rev-vdW-DF2 run on Al(C₂H₅)₃Br(ads) → Al(C₂H₅)₂Br(ads) + C₂H₅(ads) on Al₃Ta(110) with Al termination (remark: this method puts whole depositions too far uphill) finished: reaction energy relative to isolated adsorbed species, without coadsorbate interactions = -0.65 eV
HSE06-D3//r2SCAN+rVV10 run on pyrrole adsorbed on bare Ge(100), with buckled dimers (p(2×2)), coverage 0.78 per nm², intact (remark: the same calculation in r2SCAN+rVV10 missed its lab check) finished: E_ads (negative for stable adsorption) = -1.11 eV
r²SCAN run on non-crystalline InGaZnO₄ formed by cooling at 3 kelvin per picosecond, O atom (bonded to 1 In and 2 Ga at 1.83 to 2.11 Å), defect-free, quenched sample 8 (remark: such values missed their lab check; a learned potential made the glass; the sign means little, as η is near 1) finished: C_Q(¹⁷O) = -3.97 MHz, quadrupole asymmetry parameter η = 0.92
TASK on r2SCAN geometries run on InP (F-43m) with Si replacing 3.12% of the P atoms (6.1×10²⁰ cm⁻³), periodic array of neutral dopants, at the undoped r2SCAN+rVV10 lattice, no spin-orbit coupling (remark: not checked against measurements) finished: depth of the Fermi level below the VBM (pristine host, same hole density, compensating jellium) = 0.182 eV
rev-vdW-DF2//r2SCAN+rVV10 run on a-SiO₂ slab with 4.1 surface OH per nm², reaction O-H* + SiMe3(NHSiMe3) → O-SiMe3* + SiMe3(NH2) (SiMe3(NHSiMe3) = hexamethyldisilazane), 1.45 nm² cell (remark: r2SCAN+rVV10 missed its lab check on barriers; one patch of a glass that a learned potential made; the reference surface relaxed to a lower form; the slab has a lower form) finished: activation barrier from the adsorbed state = 0.52 eV, E_TS − E(separated reactants) = -0.56 eV, largest barrier from any local minimum along the path = 0.64 eV
r2SCAN+rVV10 run on O/Cu(111) with 1.5 O atoms nm⁻² adsorbed on the originally clean surface, removal of one surface atom as Cu(g), 0.66 nm² cell (remark: not checked against measurements; an upper bound) finished: lowest removal energy found among the sites, with any ligands supplied by the surface = 5.35 eV
r2SCAN+rVV10 run on tellurantimony (Sb₂Te₃), zinc replacing antimony finished: Bader charge of the Zn atom in charge state -1 = 0.57 e
PBEsol on HSE06 geometries run on 4H-SiC/SiO₂ heterostructure formed on the polar faces (model no. 4), model's 7 C atoms bonded to three Si and one H in the 4H-SiC in a stack (remark: atoms' shifts narrowly missed their lab check; one small model of the interface) finished: mean initial-state C 1s binding-energy shift (relative to the mean line inside the 4H-SiC) = -0.09 eV, lowest initial-state C 1s binding-energy shift (relative to the mean line inside the 4H-SiC) = -0.26 eV, highest initial-state C 1s binding-energy shift (relative to the mean line inside the 4H-SiC) = 0.19 eV
r²SCAN run on AlRu in Pm-3m, #221, zinc replacing ruthenium, rich limits set by the pure elements or spontaneous vacancies, ignoring other compounds (remark: not checked against measurements) finished: solution energy of Zn under Ru-rich conditions, relative to bulk Zn = 0.32 eV, solution energy of Zn under Al-rich conditions, relative to bulk Zn = -1.11 eV
harmonic transition-state theory on RPBE//rev-vdW-DF2 run on *CCH₂CH₂CCCHCHC → *CCHCH₂CCCHCHC + *H over Ru(0001) finished: log10 k_fwd (s⁻¹) at 200 °C = 6.9, log10 k_fwd (s⁻¹) at 300 °C = 8.0, log10 k_fwd (s⁻¹) at 400 °C = 8.7, 300 °C reverse rate constant per site at unit coverages, log10(k/s⁻¹) = 7.2
PBE0-D3(BJ) run on gas-phase reaction ZrBr4 + NH3 → ZrBr3(NH2) + HBr finished: modulus of the imaginary harmonic frequency of the transition structure = 114 cm⁻¹, N-H distance of the breaking bond at the TS = 1.641 Å, Zr-Br distance of the breaking bond at the TS = 3.488 Å, transition-state Br-H bond length (bond being formed) = 1.515 Å, transition-state Zr-N bond length (bond being formed) = 2.057 Å
scalar-relativistic ωB97M-V run on isolated neutral Li–Mn atom pair, lowest electronic state found, head-on collision, by centre-of-mass energy (remark: not checked against measurements) finished: distance of closest approach at 1000 eV = 0.2584 Å, distance of closest approach at 3000 eV = 0.1469 Å
r2SCAN on r2SCAN+rVV10 geometries run on half-monolayer (2×1) phase of O in triply coordinated sites on Mo(110), O atom (bonded to C; O-C 1.13 Å) of intact adsorbed Mo(CO)6, coverage 0.89 per nm² (remark: at best metastable, as a reacted form is lower) finished: net Bader charge of the oxygen atom in the ground state = -1.11 e, Q_Bader of O (final state, incl. core-hole charge) = -0.72 e, screening electrons gained by the adsorbate with the core hole (Bader count, which overstates charge transfer) = 0.81
r²SCAN run on MoP in P-6m2, WC-type structure, in tension along [10-10], other stresses relaxed finished: lateral strain normal to both the tensile axis and [-12-10] at 1% elongation = -0.2 %, lateral strain normal to both the tensile axis and [-12-10] at 2.5% elongation = -0.6 %, lateral strain normal to both the tensile axis and [-12-10] at 5% elongation = -1.2 %, lateral strain normal to both the tensile axis and [-12-10] at 7.5% elongation = -1.8 %, lateral strain normal to both the tensile axis and [-12-10] at 10% elongation = -2.4 %, lateral strain normal to both the tensile axis and [-12-10] at 12.5% elongation = -3.0 %
scalar-relativistic MP2 run on isolated neutral Os–Pb atom pair, lowest electronic state found, relative to the separate atoms (remark: not checked against measurements; lacks spin-orbit coupling, which matters here; less sure, as one determinant describes the pair poorly) finished: interatomic potential at 2.4 Å = -2.811 eV
r2SCAN molecular dynamics run on C in Fd-3m, #227, carbon recoil atom, bonded to 4 C, 184-atom cell at 0 K, kicked along [-1 -0.48 0.9], 16° from pointing at a bonded neighbour, on a line that passes 0.4 Å from the C atom 1.5 Å ahead (remark: not checked against measurements) finished: stored energy of the relaxed damage for a recoil energy of 61.6 eV = 16.48 eV
B3LYP-D4/C-PCM run on aqueous GeH2(OH)-TeGeH3, before any attack on the bond shown by the dash finished: Ge–Te_LG distance (LG: leaving group) = 2.576 Å
HSE run on HfZrO4 in Pc, Fe on Hf's site, an ordered alloy, in its lowest form at each charge (remark: the supercell may bias an open shell's anisotropy; a doubtful electronic state; not checked against measurements) finished: ε(-1/-2) − E_VBM at ΔV/V = -1.5% (hydrostatic) = 3.474 eV, ε(-1/-2) − E_VBM at ΔV/V = +1.5% (hydrostatic) = 3.299 eV, ε(-1/-2) − E_VBM at -2% biaxial (001) strain = 3.505 eV, ε(-1/-2) − E_VBM at +2% biaxial (001) strain = 3.282 eV, ε(-1/-2) − E_VBM under [100] uniaxial stress at -1% strain = 3.366 eV, ε(-1/-2) − E_VBM under [100] uniaxial stress at +1% strain = 3.398 eV
r²SCAN run on amorphous In-Ga oxide (In:Ga = 1:1), Ga atom (bonded to 4 O; 3.29 Å from the defect) at interstitial H (charge +1; as a hydroxyl; nearest metals In at 2.7 Å, In at 2.7 Å, In at 2.9 Å, Ga at 2.9 Å and In at 3.0 Å) (remark: not checked against measurements; a learned potential made the glass; without the cell's charged background, about 0.2 eV higher per unit of positive charge; with the core hole its sign may differ) finished: ΔE_B(Ga 1s, initial state) with respect to the pristine-film Ga average = -0.06 eV, initial-state Ga 1s core-level binding energy shift relative to the same atom in the defect-free structure = 0.00 eV
HSE run on wurtzite-type Zn₀.₆₇Mg₀.₃₃O with calcium substituted on 8.33% of the cation sites, stress-free, one quasi-random Zn28Mg16Ca4O48 cell (remark: this method missed its lab check) finished: calculated bandgap energy (counting any defect levels) = 3.4 eV
harmonic transition-state theory on optB88-vdW//rev-vdW-DF2 run on reaction Ti(N(CH3)2)2Cp(NH)* → Ti(N(CH3)2)2CpN* + H* on N/Ti-terminated TiN(100) (remark: the same calculation in rev-vdW-DF2 missed its lab check on barriers) finished: log10 k_fwd (s⁻¹) at 200 °C = -2.6, log10 k_fwd (s⁻¹) at 300 °C = 0.2, log10 k_fwd (s⁻¹) at 400 °C = 2.2, 300 °C reverse rate constant per site at unit coverages, log10(k/s⁻¹) = 5.8
transition-state theory on optB88-vdW//r2SCAN+rVV10 (no better than guessing on published processes) run on bare Mo(110) versus amorphous SiO2 with 4.1 OH per nm², initial uptake of MoO2Cl2 after the inhibitor pivalic acid (100 Pa; a layer with a one-molecule gap in each cell wherever it stays), precursor at 10 Pa (remark: r2SCAN+rVV10 missed its lab check on sticking probabilities; first steps on ideal surfaces, not a film's selectivity; one patch of a glass that a learned potential made; the slab has a lower form; this approach missed its lab check on selectivity) finished: log10 of the relative uptake rate on Mo(110) versus SiO₂ at 250 °C = 5.0
LDA + Landauer transport run on interface formed by joining the bcc molybdenum (110) and B20 CoSi (001) surfaces, listed from the bottom up, matched at 8:3 surface cells, strained by up to 2.2%, each crystal's close-packed rows turned from the last one's by 10° (remark: the same calculation in r2SCAN missed its lab check on sharp joins of pure metals; an idealized interface; sensitive to the cell, as the crystal has few channels; its magnetic state is unsure) finished: Sharvin-corrected specific resistance = 19.3 fΩ m², mean probability of electron backscattering into the lower Mo for incidence from that side = 96.9 %, ⟨R⟩ from the top CoSi side = 50.0 %, Landauer conductance divided by cross-sectional area = 0.03802 ×10¹⁵ S/m²
binary-encounter-Bethe (BEB) theory on Hartree-Fock orbitals with an ωB97M-V threshold run on gaseous ReO2Br, name: bromodioxorhenium (remark: not checked against measurements; Hartree-Fock's electronic state may differ from DFT's) finished: total ionisation cross section σ_ion for 10 eV electrons = 0.0103 Å², total ionisation cross section σ_ion for 12 eV electrons = 0.234 Å², total ionisation cross section σ_ion for 15 eV electrons = 0.970 Å², total ionisation cross section σ_ion for 20 eV electrons = 3.13 Å², total ionisation cross section σ_ion for 30 eV electrons = 6.33 Å², total ionisation cross section σ_ion for 50 eV electrons = 9.11 Å²
LDA run on sub-stoichiometric tetragonal ZrO₂ (P42/nmc) with 3.12% uncompensated vacancies on O sites, clamped to the polar phase's (001) plane at 0% biaxial strain, in its own lowest orientation, Zr32O62 cell (remark: the same calculation in r2SCAN+rVV10 missed its lab check) finished: average low-frequency dielectric constant at constant strain = 46.5, strain-clamped static relative permittivity normal to the film, fourfold axis perpendicular to the film normal = 59.7, lowest eigenvalue of the clamped static dielectric tensor = 19.9, ε_2^S (static, ε_1^S ≤ ε_2^S ≤ ε_3^S, principal values) = 58.5, highest principal component of the static clamped-strain permittivity = 61.1
r2SCAN+rVV10//rev-vdW-DF2 run on elementary step CH₃NH₂* + * → CH₂NH₂* + H* on CoSi₂(111) with Si termination (remark: the same calculation in rev-vdW-DF2 missed its lab check) finished: reaction barrier measured from the adsorbed reactant = 1.36 eV, TS energy vs. gas-phase reactant = -0.02 eV
PBE0-D3(BJ)//ωB97X-D3(BJ) run on the gas-phase ion-pair formation e⁻ + IrHF2 → IrHF⁺ + F⁻ + e⁻ (remark: not checked against measurements) finished: minimum energy thermochemically required for the reaction at 0 K = 10.84 eV
LAK run on SiTa₂ in I4/mcm, #140, r2SCAN structure finished: ρλ along the a axis at constant λ = 17.8 ×10⁻¹⁶ Ω m², ρλ along the c axis at constant λ = 13.5 ×10⁻¹⁶ Ω m², resistivity × mean free path (constant MFP, based on direction-averaged conductivity) = 16.1 ×10⁻¹⁶ Ω m²
RPBE-D3(0) on r2SCAN+rVV10 geometries run on one Kr atom on free-standing monolayer h-BN with a triangular nine-atom hole (six B and three N) whose 9 rim atoms each carry one H (remark: r2SCAN+rVV10 missed its lab check on the few such cases measured; partly strain, at r2SCAN+rVV10's lattice constant) finished: ΔE (free gas → permeation TS) = 0.141 eV, translocation barrier measured from the physisorption minimum = 0.30 eV
B3LYP-D4/C-PCM with no outer waters run on [SnCl₂(H₂O)₄]2+ in water, octahedral, singlet finished: oxygen–hydrogen bond length for the most positive hydrogen = 0.978 Å, zero-point vibrational energy (ZPVE) = 275.4 kJ/mol, number of atoms directly bonded to the tin atom = 6
RPBE//rev-vdW-DF2 run on CCHCC(C)O adsorbed on Ir(211) (remark: the same calculation in rev-vdW-DF2 missed its lab check) finished: formation energy relative to CH₄(g), H₂O(g) and H₂(g) = 8.02 eV
r2SCAN-D4//ωB97X-D3(BJ) run on the gas-phase dissociative ionization e⁻ + InEt(hmds) → In(hmds)⁺ + C2H5 + 2 e⁻, hmds: bis(trimethylsilyl)amido (remark: not checked against measurements) finished: minimum energy thermochemically required for the reaction at 0 K = 7.91 eV